{"formula": "triclinic ordered BeGe₀.₅Si₀.₅As₀.₅P₁.₅", "sg": "P1", "xc": "vdW-DF-cx", "remark": "doubtful: it includes the strain energy of another functional's geometry", "formation energy referenced to the I-4 phases of Be₂GeSiP₄ and Be₂GeSiAs₄ [meV atom⁻¹]": 4.046}
{"formula": "CuBC4N4", "sg": "P-43m", "xc": "GW (G₀W₀@r²SCAN)", "calculated electronic band gap [eV]": 5.05}
{"formula": "tetragonal USi₂", "sg": "I4₁/amd", "case": "(100) surface plane, d_slab = 3.8 Å", "xc": "r2SCAN meta-GGA", "surface energy [J/m2]": 1.81}
{"formula": "Zr2TiS6", "sg": "C2/m", "case": "sheet, 2 layers", "xc": "vdW-DF-cx", "electron affinity χ [eV]": 5.72}
{"formula": "FeCo6Ga5", "sg": "Cmmm", "case": "(010) surface, 18.1 Å film", "xc": "r2SCAN meta-GGA", "remark": "doubtful: it includes the strain energy of another functional's geometry", "surface energy [J/m2]": 1.53}
{"formula": "bcc V", "case": "(111) surface plane, d_slab = 3.4 Å", "experiment": "V (bcc, Im-3m): work function = 4.3 eV (photoelectric emission)", "xc": "r2SCAN meta-GGA", "work function [eV]": 4.23}
{"formula": "orthorhombic CuPt₆Co₄Fe", "sg": "Pmm2", "xc": "r²SCAN+rVV10", "total magnetic moment per atom [μB/atom]": 1.14}
{"formula": "trigonal ordered Hf₀.₅Ti₁.₅SiC₃", "sg": "P3m1", "case": "V_{C}× center (site 4 of 6), simulation box of 48 atoms", "xc": "TM", "remark": "doubtful", "total magnetization of the cell [μB]": 0.406, "largest single-site spin moment (m_max) [μB]": 0.123}
{"formula": "rhombohedral Rh₂V₃Ta₃", "sg": "R32", "case": "Vac_{Rh}× center, pure-element reservoirs, 32-atom supercell", "xc": "r2SCAN meta-GGA", "defect formation enthalpy ΔHf [eV]": 5.11}
{"formula": "trigonal BiPtBaO₆", "sg": "P312", "case": "F_{O} center, substituted fraction x = 1/18", "xc": "r²SCAN+SOC", "density of electronic states g(E) within roughly 0.4 eV on either side of the Fermi level [states/eV per atom]": 0.419}
{"formula": "Sr₂AsI", "case": "(11-20)-oriented film, approximately 9 Å thick, indexed in the ordered unit cell, with Sb on the outermost As sites", "xc": "BEEF-vdW", "IP [eV]": 3.96}
{"formula": "orthorhombic AgPd₃La₂Ge₄", "sg": "C222", "case": "Si_{Ge} center (site 1 of 3), substituted fraction x = 1/12", "xc": "HSE06 hybrid DFT", "energy of substitution [eV]": -0.12}
{"formula": "tetragonal Sn₄InPd₃Sr₂", "sg": "P-4m2", "case": "V_{Pd}× center (8-fold site), pure-element reservoirs, 30-atom supercell", "xc": "DFT (PBEsol)", "defect formation enthalpy ΔHf [eV]": 1.30}
{"formula": "cubic SnFeRuZr", "sg": "F-43m", "case": "(110) surface plane, d_slab = 11.1 Å", "xc": "r²SCAN+rVV10", "calculated electronic band gap [eV]": 0.00}
{"formula": "tetragonal BiIn", "sg": "P4/nmm", "case": "Ru_{In} center, substituted fraction x = 1/16", "xc": "DFT-LDA", "remark": "doubtful: it includes the strain energy of another functional's geometry", "energy of substitution [eV]": 1.56}
{"formula": "monoclinic ordered LiBr₀.₅I₀.₅", "sg": "Cm", "case": "(010) surface plane, d_slab = 10.8 Å", "xc": "DFT (PBEsol)", "surface energy [J/m2]": 0.17}
{"formula": "Zr2FeAl3", "sg": "R-3m", "case": "neutral Al-on-Zr antisite, 24-atom cell", "xc": "r2SCAN meta-GGA", "density of electronic states g(E) within roughly 0.4 eV on either side of the Fermi level [states/eV per atom]": 0.607, "electron spin polarization in an energy window around EF [%]": -1.57, "total magnetization of the cell [μB]": 8.539, "largest single-site spin moment (m_max) [μB]": 2.586}
{"formula": "Ag6Cu", "sg": "R-3", "case": "(11-20) surface, 11.2 Å film", "xc": "DFT-LDA", "remark": "doubtful: it includes the strain energy of another functional's geometry", "surface energy [J/m2]": 1.58}
{"formula": "tetragonal Sn₄CoFe", "sg": "I422", "case": "(100) surface plane, d_slab = 12.6 Å", "xc": "r2SCAN meta-GGA", "density of electronic states g(E) within roughly 0.2 eV on either side of the Fermi level [states/eV per atom]": 0.497, "electron spin polarization in an energy window around EF [%]": -27.13, "largest single-site spin moment (m_max) [μB]": 2.717}
{"formula": "La2Zn2AsSbO2", "sg": "P4mm", "xc": "DFT (PBEsol)", "G_VRH [GPa]": 33.60, "VRH-averaged elastic modulus E [GPa]": 87.04, "elastic stiffness coefficient c11 [GPa]": 156.8, "elastic stiffness coefficient c12 [GPa]": 40.95, "elastic stiffness coefficient c13 [GPa]": 44.63}
{"formula": "orthorhombic Ge₂Si", "sg": "Pmm2", "case": "P_{Si} center (site 1 of 4), substituted fraction x = 1/16", "xc": "r2SCAN meta-GGA", "cell parameter a [Å]": 3.948, "length of lattice vector b [Å]": 3.977, "c-axis lattice parameter [Å]": 16.66, "average nearest-neighbor distance at the 4-coordinate dopant site [Å]": 2.421, "ΔV/V (per-atom volumes) [%]": -0.046}
{"formula": "SrNiCu2", "sg": "R3m", "case": "neutral Cu vacancy (site 1 of 2), 32-atom cell", "xc": "r²SCAN+rVV10", "density of electronic states g(E) within roughly 0.4 eV on either side of the Fermi level [states/eV per atom]": 0.514}
{"formula": "tetragonal Al₆CrHf", "sg": "P4/mmm", "xc": "PBEsol+DMFT", "largest long-lived d-shell local moment in the paramagnetic state [μB]": 1.985, "max. d-shell μ_inst [μB]": 2.693}
{"formula": "cubic Rh₇Lu₄Ge₆", "sg": "Im-3m", "xc": "r2SCAN meta-GGA", "density of electronic states g(E) within roughly 0.4 eV on either side of the Fermi level [states/eV per atom]": 0.382}
{"formula": "SrGeSe3", "sg": "C2/m", "case": "(001) surface, 18.8 Å film", "xc": "HSE06 hybrid DFT", "electron affinity χ [eV]": 3.24}
{"formula": "tetragonal Cr₂PdTe₄", "sg": "I4₁/amd", "case": "Pb_{Cr} center, substituted fraction x = 1/8", "xc": "HSE06 hybrid DFT", "density of electronic states g(E) within roughly 0.4 eV on either side of the Fermi level [states/eV per atom]": 0.365, "electron spin polarization in an energy window around EF [%]": 3.18, "total magnetization of the cell [μB]": 19.14, "largest single-site spin moment (m_max) [μB]": 3.383}
{"formula": "trigonal V₁₀Si₆C", "sg": "P-31m", "case": "Ta_{V} center (site 3 of 3), substituted fraction x = 1/20", "xc": "r2SCAN meta-GGA", "energy of substitution [eV]": -0.18}
{"formula": "Ga2Te5", "sg": "Cmc21", "case": "sheet, 2 layers", "xc": "rev-vdW-DF2", "remark": "doubtful", "electron affinity χ [eV]": 4.31}
{"formula": "rhombohedral NiPtCoSi₃", "sg": "R3m", "case": "(11-20) surface plane, d_slab = 3.7 Å", "xc": "r2SCAN meta-GGA", "remark": "doubtful: the cells may differ in a second way, such as a distortion that only some of them made, so their differences needn't come from the stated change", "surface energy [J/m2]": 1.64}
{"formula": "InGaNAs", "sg": "P3m1", "case": "Pb substituting for In, 1 in 9", "xc": "PET-OMat-S (machine-learned potential)", "energy of substitution [eV]": 1.05}
{"formula": "Nb11W", "sg": "Immm", "xc": "PET-OMat-S (machine-learned potential)", "G_VRH [GPa]": 13.71, "VRH-averaged elastic modulus E [GPa]": 40.11, "Poisson's ratio (Voigt–Reuss–Hill average)": 0.462, "longitudinal sound speed in the polycrystalline material [km s⁻¹]": 4.603, "transverse acoustic velocity vT in polycrystalline form [km s⁻¹]": 1.219, "Debye temperature from elastic wave velocities [K]": 157.8}
{"formula": "KClF6", "sg": "R-3", "xc": "DFT-LDA", "calculated largest eigenvalue gap in the neighborhood of the Fermi level [eV]": 3.264, "calculated ε(lowest unoccupied) − ε(highest occupied) [eV]": 3.264}